First-principles data

Ta2Mo (space group P-3m1) | PBEsol+DMFT | largest paramagnetic-state d-shell local moment at long times 0.078 Bohr magnetons | maximum short-time (τ = 0) d-shell moment 1.732 Bohr magnetons | mass enhancement factor 1.032
FeCo3Pt2 (space group P2/m) | PBEsol+DMFT | largest paramagnetic-state d-shell local moment at long times 2.430 Bohr magnetons | maximum short-time (τ = 0) d-shell moment 2.718 Bohr magnetons
Fe6PbSi (space group P4/mmm) | PBEsol+DMFT | largest paramagnetic-state d-shell local moment at long times 2.371 Bohr magnetons | maximum short-time (τ = 0) d-shell moment 2.611 Bohr magnetons
Mg2RhAl3 (space group R-3m) | PBEsol+DMFT | largest paramagnetic-state d-shell local moment at long times 0.034 Bohr magnetons | maximum short-time (τ = 0) d-shell moment 1.049 Bohr magnetons | mass enhancement factor 1.021